Relaxed structures from a DFT study of SiH3SiH2SiH2 adsorbed on Si-terminated NiSi2(111) precovered with 7.8 CO per nm²

They can include metastable forms and reference structures, such as a clean host or a free molecule. Learned potentials proposed many of the starting structures, and made any amorphous part.

A slab (C9H7Ni36O9Si75), relaxed in rev-vdW-DF2 with the first 54 atoms held:
136
Lattice="11.5344 0 0 -5.7672 9.9891 0 0 0 30" pbc="T T F"
Si 0 2.22 6
Si 3.845 2.22 6
Si 7.69 2.22 6
Si -1.922 5.55 6
Si 1.922 5.55 6
Si 5.767 5.55 6
Si -3.845 8.879 6
Si 0 8.879 6
Si 3.845 8.879 6
Ni 1.922 1.11 6.785
Ni 5.767 1.11 6.785
Ni 9.612 1.11 6.785
Ni 0 4.44 6.785
Ni 3.845 4.44 6.785
Ni 7.69 4.44 6.785
Ni -1.922 7.769 6.785
Ni 1.922 7.769 6.785
Ni 5.767 7.769 6.785
Si 0 0 7.57
Si 3.845 0 7.57
Si 7.69 0 7.57
Si -1.922 3.33 7.57
Si 1.922 3.33 7.57
Si 5.767 3.33 7.57
Si -3.845 6.659 7.57
Si 0 6.659 7.57
Si 3.845 6.659 7.57
Si 1.922 1.11 9.139
Si 5.767 1.11 9.139
Si 9.612 1.11 9.139
Si 0 4.44 9.139
Si 3.845 4.44 9.139
Si 7.69 4.44 9.139
Si -1.922 7.769 9.139
Si 1.922 7.769 9.139
Si 5.767 7.769 9.139
Ni 0 0 9.924
Ni 3.845 0 9.924
Ni 7.69 0 9.924
Ni -1.922 3.33 9.924
Ni 1.922 3.33 9.924
Ni 5.767 3.33 9.924
Ni -3.845 6.659 9.924
Ni 0 6.659 9.924
Ni 3.845 6.659 9.924
Si 0 2.22 10.709
Si 3.845 2.22 10.709
Si 7.69 2.22 10.709
Si -1.922 5.55 10.709
Si 1.922 5.55 10.709
Si 5.767 5.55 10.709
Si -3.845 8.879 10.709
Si 0 8.879 10.709
Si 3.845 8.879 10.709
Si 7.714 0.009 12.289
Si -1.872 3.313 12.286
Si 1.955 3.311 12.278
Si 5.782 3.314 12.294
Si -3.824 6.636 12.281
Si 0.014 6.642 12.286
Si 3.853 6.649 12.278
Si -5.743 9.96 12.265
Si -1.89 9.956 12.285
Ni 5.776 5.543 13.046
Ni -3.828 8.857 13.03
Ni 3.854 8.869 13.046
Ni 0.054 2.171 13.063
Ni 3.857 2.176 13.088
Ni 7.731 2.246 13.069
Ni -1.909 5.527 13.102
Ni 1.931 5.538 13.051
Ni 0.049 8.856 13.077
Si 5.813 1.096 13.831
Si 9.645 1.095 13.838
Si 0.021 4.403 13.827
Si 3.854 4.418 13.813
Si -1.891 7.764 13.821
Si 5.775 7.764 13.82
Si 1.959 1.05 13.91
Si 7.692 4.465 13.906
Si 1.962 7.75 13.893
Si 0.145 2.173 15.42
Si 7.798 2.293 15.404
Si 5.763 5.527 15.424
Si 1.905 5.573 15.423
Si -3.803 8.814 15.394
Si 3.84 8.911 15.419
Si 3.847 2.172 15.458
Si -1.857 5.488 15.484
Si 0.115 8.858 15.465
Ni 5.864 1.124 16.124
Ni 0.043 4.372 16.146
Ni 3.831 4.395 16.11
Ni -1.848 7.738 16.102
Ni 5.774 7.752 16.114
Ni 9.687 1.139 16.158
Ni 2.006 7.731 16.305
Ni 1.998 0.964 16.393
Ni 7.668 4.479 16.353
Si 5.737 3.302 16.884
Si 3.913 6.58 16.866
Si -3.806 6.721 16.866
Si -1.786 9.895 16.888
Si 5.763 9.923 16.911
Si -1.752 3.26 17.026
Si 1.952 3.422 16.96
Si 0.038 6.601 16.971
Si 7.767 0.411 17.174
C 2.077 8.63 18.022
C 1.986 1.907 18.132
C 8.424 4.023 18.143
C 4.435 0.149 18.654
C 5.352 3.347 18.683
C 4.303 6.475 18.666
C -3.905 7.149 18.655
C 5.447 9.75 18.718
C 7.79 1.339 18.888
O 2.179 8.336 19.177
O 1.975 1.651 19.296
O 8.151 4.266 19.275
Si -0.243 6.448 19.306
H 2.285 4.523 19.424
H -1.609 5.865 19.431
O 4.646 0.297 19.781
H -0.794 2.643 19.829
O 5.138 3.384 19.818
O 4.621 6.417 19.776
O -3.993 7.506 19.75
O 5.236 9.598 19.842
H -0.304 7.794 19.945
O 7.812 1.204 20.035
Si 1.229 4.974 20.392
Si -0.16 3.207 21.066
H 1.908 5.654 21.537
H 0.537 2.12 21.81
H -1.244 3.784 21.916

A slab (C9H7Ni36O9Si75), relaxed in rev-vdW-DF2 with the first 54 atoms held:
136
Lattice="11.5344 0 0 -5.7672 9.9891 0 0 0 30" pbc="T T F"
Si 0 2.22 6
Si 3.845 2.22 6
Si 7.69 2.22 6
Si -1.922 5.55 6
Si 1.922 5.55 6
Si 5.767 5.55 6
Si -3.845 8.879 6
Si 0 8.879 6
Si 3.845 8.879 6
Ni 1.922 1.11 6.785
Ni 5.767 1.11 6.785
Ni 9.612 1.11 6.785
Ni 0 4.44 6.785
Ni 3.845 4.44 6.785
Ni 7.69 4.44 6.785
Ni -1.922 7.769 6.785
Ni 1.922 7.769 6.785
Ni 5.767 7.769 6.785
Si 0 0 7.57
Si 3.845 0 7.57
Si 7.69 0 7.57
Si -1.922 3.33 7.57
Si 1.922 3.33 7.57
Si 5.767 3.33 7.57
Si -3.845 6.659 7.57
Si 0 6.659 7.57
Si 3.845 6.659 7.57
Si 1.922 1.11 9.139
Si 5.767 1.11 9.139
Si 9.612 1.11 9.139
Si 0 4.44 9.139
Si 3.845 4.44 9.139
Si 7.69 4.44 9.139
Si -1.922 7.769 9.139
Si 1.922 7.769 9.139
Si 5.767 7.769 9.139
Ni 0 0 9.924
Ni 3.845 0 9.924
Ni 7.69 0 9.924
Ni -1.922 3.33 9.924
Ni 1.922 3.33 9.924
Ni 5.767 3.33 9.924
Ni -3.845 6.659 9.924
Ni 0 6.659 9.924
Ni 3.845 6.659 9.924
Si 0 2.22 10.709
Si 3.845 2.22 10.709
Si 7.69 2.22 10.709
Si -1.922 5.55 10.709
Si 1.922 5.55 10.709
Si 5.767 5.55 10.709
Si -3.845 8.879 10.709
Si 0 8.879 10.709
Si 3.845 8.879 10.709
Si 3.867 0.002 12.272
Si 7.715 0.006 12.273
Si 1.926 3.317 12.285
Si 5.805 3.282 12.292
Si 9.637 3.273 12.284
Si -3.814 6.619 12.274
Si 0.001 6.66 12.291
Si 3.872 6.653 12.283
Si -5.726 9.964 12.255
Ni 5.795 5.504 13.022
Ni 1.928 5.558 13.021
Ni -3.811 8.852 13.046
Ni 3.881 8.898 13.046
Ni 0.029 2.152 13.103
Ni 3.841 2.217 13.053
Ni -1.912 5.487 13.067
Ni 0.018 8.906 13.054
Ni 7.723 2.186 13.193
Si 5.792 7.735 13.739
Si 0.03 4.4 13.797
Si 3.857 4.441 13.806
Si -1.887 7.732 13.776
Si 1.947 7.79 13.772
Si 1.971 1.056 13.879
Si 5.745 1.122 13.938
Si 7.699 4.419 13.916
Si 9.67 1.077 13.978
Si 3.838 2.236 15.421
Si -1.867 5.466 15.442
Si 5.873 5.477 15.403
Si 1.922 5.634 15.373
Si -3.767 8.811 15.396
Si 0.006 8.88 15.428
Si 3.973 8.882 15.428
Si 0.135 2.133 15.472
Si 7.861 2.109 15.558
Ni -1.86 7.671 16.043
Ni 5.814 7.657 15.993
Ni 0.092 4.394 16.089
Ni 3.848 4.491 16.098
Ni 1.973 7.832 16.053
Ni 2.029 1.036 16.272
Ni 5.703 1.158 16.377
Ni 7.718 4.375 16.381
Ni 9.862 0.993 16.689
Si 3.872 6.668 16.8
Si 5.706 3.395 16.932
Si 1.986 3.472 16.931
Si 0.085 6.632 16.904
Si -3.777 6.709 16.931
Si 1.961 9.919 16.865
Si -1.693 3.322 16.957
Si -5.475 9.703 17.045
Si -1.948 9.765 17.019
C 2.072 1.935 18.044
C 6.473 0.673 18.133
C 8.479 3.971 18.148
C 9.59 0.851 18.464
C 3.683 7.131 18.571
C 6.789 7.233 18.574
C 5.298 3.619 18.745
C 6.379 8.754 18.772
C -2.55 9.228 18.838
O 2.149 1.621 19.188
O 6.277 0.797 19.294
O 8.194 3.99 19.297
Si 0.048 6.627 19.263
H 2.472 4.601 19.384
O 6.465 6.394 19.39
O 9.363 0.797 19.593
H -0.543 2.856 19.571
H -1.383 6.338 19.605
O 3.572 7.501 19.659
H 0.368 8.026 19.688
O 4.968 3.634 19.842
O -2.176 9.048 19.919
O 6.016 9.15 19.856
Si 1.415 5.046 20.352
Si -0.022 3.291 20.903
H 2.093 5.697 21.513
H 0.622 2.149 21.606
H -1.157 3.838 21.701

A slab (C9H7Ni36O9Si75), relaxed in rev-vdW-DF2 with the first 54 atoms held:
136
Lattice="11.5344 0 0 -5.7672 9.9891 0 0 0 30" pbc="T T F"
Si 0 2.22 6
Si 3.845 2.22 6
Si 7.69 2.22 6
Si -1.922 5.55 6
Si 1.922 5.55 6
Si 5.767 5.55 6
Si -3.845 8.879 6
Si 0 8.879 6
Si 3.845 8.879 6
Ni 1.922 1.11 6.785
Ni 5.767 1.11 6.785
Ni 9.612 1.11 6.785
Ni 0 4.44 6.785
Ni 3.845 4.44 6.785
Ni 7.69 4.44 6.785
Ni -1.922 7.769 6.785
Ni 1.922 7.769 6.785
Ni 5.767 7.769 6.785
Si 0 0 7.57
Si 3.845 0 7.57
Si 7.69 0 7.57
Si -1.922 3.33 7.57
Si 1.922 3.33 7.57
Si 5.767 3.33 7.57
Si -3.845 6.659 7.57
Si 0 6.659 7.57
Si 3.845 6.659 7.57
Si 1.922 1.11 9.139
Si 5.767 1.11 9.139
Si 9.612 1.11 9.139
Si 0 4.44 9.139
Si 3.845 4.44 9.139
Si 7.69 4.44 9.139
Si -1.922 7.769 9.139
Si 1.922 7.769 9.139
Si 5.767 7.769 9.139
Ni 0 0 9.924
Ni 3.845 0 9.924
Ni 7.69 0 9.924
Ni -1.922 3.33 9.924
Ni 1.922 3.33 9.924
Ni 5.767 3.33 9.924
Ni -3.845 6.659 9.924
Ni 0 6.659 9.924
Ni 3.845 6.659 9.924
Si 0 2.22 10.709
Si 3.845 2.22 10.709
Si 7.69 2.22 10.709
Si -1.922 5.55 10.709
Si 1.922 5.55 10.709
Si 5.767 5.55 10.709
Si -3.845 8.879 10.709
Si 0 8.879 10.709
Si 3.845 8.879 10.709
Si 7.728 0.019 12.271
Si -1.88 3.31 12.281
Si 1.958 3.31 12.283
Si 5.79 3.308 12.3
Si 7.69 6.622 12.287
Si 0.023 6.67 12.28
Si 3.861 6.665 12.282
Si -5.735 9.935 12.269
Si -1.891 9.966 12.289
Ni 0.047 2.138 13.015
Ni -1.909 5.551 13.049
Ni 1.944 5.561 13.024
Ni 0.058 8.894 13.048
Ni 3.862 2.189 13.083
Ni 7.744 2.231 13.067
Ni 5.754 5.523 13.079
Ni -3.804 8.825 13.065
Ni 3.85 8.892 13.087
Si 0.022 4.391 13.713
Si -1.849 7.756 13.845
Si 5.768 7.759 13.83
Si 1.963 1.045 13.929
Si 5.82 1.126 13.861
Si 9.658 1.117 13.928
Si 3.833 4.421 13.878
Si 7.706 4.457 13.889
Si 1.95 7.764 13.915
Si 0.119 2.16 15.354
Si 7.854 2.302 15.436
Si -1.894 5.521 15.432
Si 1.919 5.577 15.378
Si -3.8 8.75 15.437
Si 0.118 8.922 15.424
Si 3.848 2.192 15.477
Si 5.766 5.524 15.484
Si 3.816 8.947 15.486
Ni 0.045 4.355 15.938
Ni 5.879 1.154 16.143
Ni 5.742 7.739 16.109
Ni -1.789 7.762 16.123
Ni 3.769 4.41 16.211
Ni 1.975 0.935 16.337
Ni 9.75 1.173 16.303
Ni 7.7 4.497 16.261
Ni 1.929 7.727 16.337
Si 5.78 3.336 16.854
Si -0.015 6.524 16.945
Si 3.888 6.633 16.885
Si -1.79 9.935 16.875
Si 5.804 9.885 16.935
Si -3.773 6.727 16.953
Si 7.775 0.47 17.239
Si 1.893 3.669 17.343
Si -1.281 3.155 17.501
C 8.605 4.112 17.97
C 0.199 4.281 17.957
C 1.897 1.835 18.055
C 1.825 8.644 18.051
O 0.014 5.607 18.415
C 4.418 0.23 18.642
C 5.468 3.482 18.664
C 3.87 6.365 18.709
C 5.396 9.745 18.762
C 7.719 1.382 18.961
O 8.272 4.4 19.092
H -3.861 8.786 19.104
O 1.843 1.532 19.213
Si -3.713 7.288 19.243
O 1.679 8.352 19.197
O 4.706 0.347 19.755
O 5.263 3.508 19.8
O 4.917 9.612 19.802
O 3.813 6.218 19.851
H 6.552 6.813 19.884
O 7.661 1.256 20.106
H -0.672 7.573 20.154
H -0.912 3.881 20.574
Si -1.907 6.965 20.726
Si -1.541 4.803 21.564
H -2.332 7.831 21.878
H 8.704 4.225 22.043
H -0.616 4.938 22.732

A slab (C9Ni36O9Si72), relaxed in rev-vdW-DF2 with the first 54 atoms held:
126
Lattice="11.5344 0 0 -5.7672 9.9891 0 0 0 30" pbc="T T F"
Si 0 2.22 6
Si 3.845 2.22 6
Si 7.69 2.22 6
Si -1.922 5.55 6
Si 1.922 5.55 6
Si 5.767 5.55 6
Si -3.845 8.879 6
Si 0 8.879 6
Si 3.845 8.879 6
Ni 1.922 1.11 6.785
Ni 5.767 1.11 6.785
Ni 9.612 1.11 6.785
Ni 0 4.44 6.785
Ni 3.845 4.44 6.785
Ni 7.69 4.44 6.785
Ni -1.922 7.769 6.785
Ni 1.922 7.769 6.785
Ni 5.767 7.769 6.785
Si 0 0 7.57
Si 3.845 0 7.57
Si 7.69 0 7.57
Si -1.922 3.33 7.57
Si 1.922 3.33 7.57
Si 5.767 3.33 7.57
Si -3.845 6.659 7.57
Si 0 6.659 7.57
Si 3.845 6.659 7.57
Si 1.922 1.11 9.139
Si 5.767 1.11 9.139
Si 9.612 1.11 9.139
Si 0 4.44 9.139
Si 3.845 4.44 9.139
Si 7.69 4.44 9.139
Si -1.922 7.769 9.139
Si 1.922 7.769 9.139
Si 5.767 7.769 9.139
Ni 0 0 9.924
Ni 3.845 0 9.924
Ni 7.69 0 9.924
Ni -1.922 3.33 9.924
Ni 1.922 3.33 9.924
Ni 5.767 3.33 9.924
Ni -3.845 6.659 9.924
Ni 0 6.659 9.924
Ni 3.845 6.659 9.924
Si 0 2.22 10.709
Si 3.845 2.22 10.709
Si 7.69 2.22 10.709
Si -1.922 5.55 10.709
Si 1.922 5.55 10.709
Si 5.767 5.55 10.709
Si -3.845 8.879 10.709
Si 0 8.879 10.709
Si 3.845 8.879 10.709
Si 7.707 0.009 12.287
Si -1.875 3.299 12.28
Si 1.956 3.315 12.273
Si 5.783 3.322 12.293
Si -3.822 6.637 12.28
Si 0.012 6.64 12.278
Si 3.857 6.653 12.273
Si -5.736 9.957 12.273
Si -1.887 9.965 12.284
Ni 1.937 5.545 13.049
Ni 5.779 5.547 13.05
Ni -3.815 8.856 13.049
Ni 3.85 8.873 13.041
Ni 0.059 2.169 13.065
Ni 3.859 2.194 13.086
Ni 7.72 2.247 13.078
Ni -1.91 5.51 13.08
Ni 0.043 8.852 13.081
Si 5.805 1.091 13.843
Si 9.641 1.096 13.831
Si 0.03 4.402 13.815
Si 3.858 4.433 13.829
Si -1.885 7.741 13.825
Si 5.774 7.771 13.819
Si 1.97 1.056 13.911
Si 7.694 4.466 13.911
Si 1.961 7.754 13.895
Si 0.158 2.156 15.424
Si 3.856 2.217 15.449
Si 7.783 2.296 15.415
Si -1.834 5.473 15.443
Si 5.791 5.545 15.431
Si 1.919 5.597 15.411
Si -3.779 8.824 15.422
Si 3.827 8.907 15.422
Si 0.106 8.841 15.46
Ni 5.844 1.128 16.138
Ni 9.678 1.128 16.144
Ni 0.075 4.355 16.139
Ni 3.869 4.432 16.129
Ni -1.842 7.706 16.116
Ni 5.776 7.778 16.108
Ni 1.985 7.745 16.335
Ni 2.023 0.986 16.397
Ni 7.696 4.484 16.359
Si 5.764 3.311 16.909
Si 3.916 6.62 16.88
Si -3.811 6.72 16.857
Si -1.768 9.901 16.873
Si 5.776 9.942 16.902
Si -1.749 3.253 16.966
Si 1.988 3.436 16.95
Si 0.016 6.552 17.006
Si 7.76 0.408 17.178
C 2.038 1.941 18.147
C 1.933 8.63 18.063
C 8.576 4.107 18.154
C -3.997 7.136 18.64
C 5.523 3.418 18.732
C 4.188 6.516 18.699
C -1.555 9.6 18.678
C 5.453 9.85 18.713
C 7.735 1.416 18.864
O 1.864 8.355 19.219
O 2.097 1.676 19.302
O 8.425 4.461 19.277
O 4.388 6.455 19.835
O -4.117 7.413 19.755
O -1.462 9.427 19.814
O 5.234 9.748 19.842
O 5.388 3.535 19.873
O 7.723 1.28 20.014
